Computed values

Task: estimate the transition-state theory on PBE0-D3(BJ) result for the gas-phase reaction Ti(NEt2)4 → Ti(NHEt)(NEt2)3 + C2H4 (remark: not checked against measurements).
Answer: log10 of the high-pressure-limit rate constant in s⁻¹ at 200 °C -15.5, log10 of the high-pressure-limit rate constant in s⁻¹ at 300 °C -10.5 and log10 of the high-pressure-limit rate constant in s⁻¹ at 400 °C -6.9

Q: What does transition-state theory on PBE0-D3(BJ) give for the gas-phase reaction WO(OiPr)4 → W(O)H(OiPr)3 + Me2CO (remark: not checked against measurements)?
A: The log10 of the high-pressure-limit rate constant in s⁻¹ at 200 °C is -7.2, the log10 of the high-pressure-limit rate constant in s⁻¹ at 300 °C is -3.6 and the log10 of the high-pressure-limit rate constant in s⁻¹ at 400 °C is -1.0.